According to DD-RSH-CAM, boron-site potassium (KB) in Al$_{7}$BN$_{8}$ (space group Cm, monoclinic) (an ordered alloy) has an acceptor level (−1/0) above E$_{v}$ of 1.79 eV and an acceptor level (−1/0) below E$_{c}$ of 4.10 eV. According to r²SCAN, zinc-site ruthenium (RuZn) in ZnO (zinc oxide) (net spin 4 μB at charge +2 and 5 μB at charge +1, in a metastable form at charge +2) (remark: this method missed its lab check) has a double donor level (+1/+2) above E$_{v}$ of 0.36 eV and a double donor level (+1/+2) below E$_{c}$ of 0.90 eV. According to DD-RSH-CAM, selenium-site phosphorus (PSe) in ordered ZnSe$_{0.25}$S$_{0.75}$ (space group P-43m, cubic) (an ordered alloy) (remark: a charge may not be stable; this method missed its lab check) has a transition level (+1/+3) above E$_{v}$ of 0.29 eV and a transition level (+1/+3) below E$_{c}$ of 3.42 eV. According to DD-r2SCAN, the tungsten-carbon pair (WHf–CO) in ordered Hf$_{0.5}$Zr$_{0.5}$O$_{2}$ (space group Pc, monoclinic) (an ordered alloy, in its lowest form at each charge) (remark: its two charges lie on unlike sites or axes; not checked against measurements) has a double acceptor level (−2/−1) above E$_{v}$ of 5.38 eV, a linear pressure coefficient of ε(-1/-2) − E$_{VBM}$ of 22 meV/GPa and a pressure dependence of the (-1/-2) level depth below E$_{C}$, d(E$_{C}$ − E$_{T}$)/dP of -8 meV/GPa. At the r2SCAN+rVV10+SOC level, adsorbed K atom (K_ad) on free-standing monolayer 1T-HfSe$_{2}$ (remark: a shallow level, mostly set by the cell's size; depends on the cell's size; such values missed their lab check) shows a donor level (0/+1) above E$_{v}$ of 0.59 eV, a donor level (0/+1) below E$_{c}$ of 0.19 eV and an ε(+1/0) − E$_{vac}$ of -5.12 eV. According to r2SCAN with HSE06 band edges, indium-site platinum (PtIn) in ordered In$_{0.25}$Al$_{0.75}$P (space group P-43m, cubic) (an ordered alloy) (remark: spin-orbit coupling matters here, and is left out; less sure for a partly filled d or f shell; a charge may not be stable; the host's gap may be too narrow) has a double donor level (+1/+2) above E$_{v}$ of 0.20 eV and a double donor level (+1/+2) below E$_{c}$ of 2.20 eV. At the r2SCAN with HSE06 band edges level, gallium-site tantalum (TaGa) in ordered Ga$_{0.75}$Al$_{0.25}$P (space group P-43m, cubic) (an ordered alloy) (remark: spin-orbit coupling matters here, and is left out; less sure for a partly filled d or f shell; a charge may not be stable) shows an acceptor level (−1/0) above E$_{v}$ of 2.19 eV and an acceptor level (−1/0) below E$_{c}$ of 0.10 eV. According to HSE06, a carbon interstitial defect (C$_\text{i}$) in baddeleyite (zirconia) (net spin 0 μB at charge +4 and 1 μB at charge +3, in a metastable form at charge +3) (remark: one charge is never the lowest (negative U)) has a transition level (+3/+4) above E$_{v}$ of 3.19 eV and a transition level (+3/+4) below E$_{c}$ of 2.10 eV. According to DD-r2SCAN, F on O's site next to Mg on Hf's site in HfO2 (space group Pca21) (in its lowest form at each charge) (remark: not checked against measurements) has a transition level (−3/−1) above E$_{v}$ of 6.30 eV, a linear pressure coefficient of ε(-1/-3) − E$_{VBM}$ of 18 meV/GPa and a pressure dependence of the (-1/-3) level depth below E$_{C}$, d(E$_{C}$ − E$_{T}$)/dP of -7 meV/GPa. At the DD-RSH-CAM + a hydrogenic model with r2SCAN's band mass level, indium-site rhenium (ReIn) in InN (indium nitride) (remark: an unsure finite-size correction; spin-orbit coupling matters here, and is left out; less sure for a partly filled d or f shell; this method missed its lab check) shows a transition level (+3/+4) above E$_{v}$ of 0.60 eV, a transition level (+3/+4) below E$_{c}$ of 0.09 eV, a triple donor level (+2/+3) above E$_{v}$ of 0.63 eV, a triple donor level (+2/+3) below E$_{c}$ of 0.05 eV, a double donor level (+1/+2) above E$_{v}$ of 0.66 eV and a double donor level (+1/+2) below E$_{c}$ of 0.02 eV. At the DD-RSH-CAM level, silicon-site sodium (NaSi) in Si$_{2}$CN$_{4}$ (silicon carbodiimide nitride) (space group Aea2, orthorhombic) shows a transition level (0/+3) above E$_{v}$ of 1.97 eV, a transition level (0/+3) below E$_{c}$ of 5.49 eV, an acceptor level (−1/0) above E$_{v}$ of 2.59 eV, an acceptor level (−1/0) below E$_{c}$ of 4.87 eV, a double acceptor level (−2/−1) above E$_{v}$ of 2.85 eV and a double acceptor level (−2/−1) below E$_{c}$ of 4.61 eV. At the HISS level, Sn on Zn's site in ZnTe (space group F-43m) (net spin 0 μB at charge +2 and 1 μB at charge +1) (remark: this method missed its lab check) shows a double donor level (+1/+2) above E$_{v}$ of 0.94 eV and a double donor level (+1/+2) below E$_{c}$ of 1.69 eV. According to HSE06, the hydrogen-oxygen pair (H$_\text{i}$–O$_\text{N}$) in β-silicon nitride (on the N site with 3 Si neighbours at a mean 1.73 Å, net spin 1 μB at charge -1 and 0 μB at charge -2, in a metastable form at charge -2) (remark: one charge is never the lowest (negative U); the pair isn't bound at some charges) has a double acceptor level (−2/−1) above E$_{v}$ of 5.34 eV and a double acceptor level (−2/−1) below E$_{c}$ of 0.43 eV. At the HSE06 level, lanthanum-site lead (PbLa) in cubic lanthanum oxide (space group Ia-3, cubic) (on the 8a site with 6 O neighbours at a mean 2.45 Å) (remark: spin-orbit coupling matters here, and is left out; r2SCAN misplaces the host's 4f levels; the host's gap may be too narrow; this method missed its lab check) shows a transition level (−1/+1) above E$_{v}$ of 2.03 eV and a transition level (−1/+1) below E$_{c}$ of 2.92 eV. At the DD-r2SCAN level, the yttrium-fluorine pair (YGe–FO) in hexagonal germanium dioxide (in its lowest form at each charge) (remark: not checked against measurements) shows a transition level (−2/0) above E$_{v}$ of 6.46 eV, a linear pressure coefficient of ε(0/-2) − E$_{VBM}$ of 12 meV/GPa and a pressure dependence of the (0/-2) level depth below E$_{C}$, d(E$_{C}$ − E$_{T}$)/dP of 36 meV/GPa. At the DD-RSH-CAM level, As on Te's site in zinc-blende CdTe (space group F-43m) (remark: spin-orbit coupling matters here, and is left out; not converged with the cell's size; a lower state may be missing; this method missed its lab check) shows an acceptor level (−1/0) above E$_{v}$ of 0.42 eV and an acceptor level (−1/0) below E$_{c}$ of 1.54 eV. When CdTe (F-43m) is measured, the defect level above the valence band is 92 meV, or 0.092 eV (for As, acceptor, Te site, photoluminescence). When CdTe (zinc blende, F-43m) is measured, the defect level above the valence band is 0.1 eV (for As, acceptor, As on Te site, charge state -). According to DD-RSH-CAM, zirconium-site chromium (CrZr) in ordered PbZr$_{0.5}$Ti$_{0.5}$O$_{3}$ (space group R3m, rhombohedral) (remark: less sure for a partly filled d or f shell; a charge may not be stable; this method missed its lab check) has a double donor level (+1/+2) above E$_{v}$ of 0.38 eV. At the HSE06 level, a vacancy of N in BN (space group F-43m) (net spin 1 μB at charge +2 and 0 μB at charge +1) shows a double donor level (+1/+2) above E$_{v}$ of 0.64 eV and a double donor level (+1/+2) below E$_{c}$ of 5.14 eV. According to r²SCAN, N on Ge's site next to Sn on Ge's site in diamond-cubic Ge (space group Fd-3m) (net spin 0 μB at charge +1 and 1 μB at charge 0) (remark: depends on the cell's size; this method missed its lab check) has a donor level (0/+1) above E$_{v}$ of 0.11 eV and a donor level (0/+1) below E$_{c}$ of 0.34 eV. According to HSE06, a palladium interstitial defect (Pd$_\text{i}$) in ordered AlSb$_{0.5}$As$_{0.5}$ (space group P-4m2, tetragonal) (an ordered alloy) (remark: a lower state may be missing; spin-orbit coupling matters here, and is left out; less sure for a partly filled d or f shell; this method missed its lab check) has a donor level (0/+1) above E$_{v}$ of 0.24 eV and a donor level (0/+1) below E$_{c}$ of 1.10 eV. At the G0W0@r2SCAN + r2SCAN relaxation energies level, zinc-site rhenium (ReZn) in zincblende zinc sulfide (space group F-43m, cubic) (remark: spin-orbit coupling matters here, and is left out; less sure for a partly filled d or f shell; the host's gap may be too narrow; not converged with the cell's size; not checked against measurements) shows a double donor level (+1/+2) above E$_{v}$ of 1.12 eV and a donor level (0/+1) above E$_{v}$ of 2.61 eV. According to PBEsol on r2SCAN geometries, interstitial Rh in amorphous GeO$_{2}$ (mean over cells' lowest sites) (remark: not checked against measurements; a learned potential made the glass; this method may prefer other sites) has a double donor level (+1/+2) above E$_{v}$ of 1.22 eV and a donor level (0/+1) above E$_{v}$ of 1.99 eV. At the r²SCAN level, the oxygen-hydrogen pair (O$_\text{i}$–H$_\text{i}$) in zincblende Si$_{0.5}$Ge$_{0.5}$ (an ordered alloy, net spin 0 μB at charge +1 and 1 μB at charge 0, in a metastable form at charge +1) (remark: one charge is never the lowest (negative U); this method missed its lab check) shows a donor level (0/+1) above E$_{v}$ of 0.50 eV and a donor level (0/+1) below E$_{c}$ of 0.28 eV. At the DD-r2SCAN level, Al on N's site in wurtzite AlN (space group P63mc) (net spin 3 μB at charge +1 and 2 μB at charge 0) shows a donor level (0/+1) above E$_{v}$ of 4.08 eV and a donor level (0/+1) below E$_{c}$ of 2.57 eV. According to G0W0@r2SCAN + r2SCAN relaxation energies, boron-site silver (AgB) in zincblende boron arsenide (remark: less sure for a partly filled d or f shell; a charge may not be stable; not converged with the cell's size; not checked against measurements) has a double acceptor level (−2/−1) above E$_{v}$ of 1.57 eV. According to r2SCAN+rVV10 with HSE06 band edges + a hydrogenic model with r2SCAN's band mass, selenium-site fluorine (FSe) in α-bismuth selenide (on the 6c site with 3 Bi neighbours at a mean 2.85 Å) (remark: spin-orbit coupling matters here, and is left out; this method missed its lab check) has a donor level (0/+1) above E$_{v}$ of 0.81 eV and a donor level (0/+1) below E$_{c}$ of 0.00 eV. According to DD-RSH-CAM + a hydrogenic model with r2SCAN's band mass, a potassium interstitial defect (K$_\text{i}$) in InSb (indium antimonide) (remark: an unsure finite-size correction; a lower state may be missing; spin-orbit coupling matters here, and is left out; this method missed its lab check) has a donor level (0/+1) above E$_{v}$ of 0.44 eV and a donor level (0/+1) below E$_{c}$ of 0.00 eV. At the HISS level, the vacancy-selenium pair (VAs–SeAs) in GaAs (gallium arsenide) (net spin 0 μB at charge 0 and 1 μB at charge -1) (remark: one charge is never the lowest (negative U); the same atoms are lower as another defect; it has rearranged away from the named sites; this method missed its lab check) shows an acceptor level (−1/0) above E$_{v}$ of 0.90 eV and an acceptor level (−1/0) below E$_{c}$ of 0.81 eV. At the PBEsol on r2SCAN geometries level, an additional nickel atom in an amorphous SiBCN matrix containing 8% hydrogen (mean over cells' lowest sites) (remark: not checked against measurements; the glass is a bond-switching model; the guest binds to a flaw of the glass in some cells; an electronic state is unsure; this method may prefer other sites) shows a transition level (0/+2) above E$_{v}$ of 0.65 eV. According to HSE06, a vacancy of O next to a vacancy of O in alpha-Al2O3 (space group R-3c) (net spin 0 μB at charge +2 and 1 μB at charge +1) has a double donor level (+1/+2) above E$_{v}$ of 3.77 eV and a double donor level (+1/+2) below E$_{c}$ of 4.35 eV. At the r2SCAN with HSE06 band edges level, W on Mg's site in MgZn3Se4 (space group P-43m) (an ordered alloy) (remark: spin-orbit coupling matters here, and is left out; less sure for a partly filled d or f shell; the host's gap may be too narrow) shows a double donor level (+1/+2) above E$_{v}$ of 1.53 eV, a double donor level (+1/+2) below E$_{c}$ of 1.10 eV, a donor level (0/+1) above E$_{v}$ of 2.15 eV and a donor level (0/+1) below E$_{c}$ of 0.49 eV. According to r2SCAN+rVV10, Ca_W in free-standing monolayer 2H-WSe$_{2}$ (remark: such values missed their lab check) has a donor level (0/+1) above E$_{v}$ of -0.09 eV, a donor level (0/+1) below E$_{c}$ of 1.79 eV, an ε(+1/0) − E$_{vac}$ of -5.44 eV, an acceptor level (−1/0) above E$_{v}$ of 0.76 eV, an acceptor level (−1/0) below E$_{c}$ of 0.94 eV and an ε(0/-1) − E$_{vac}$ of -4.58 eV.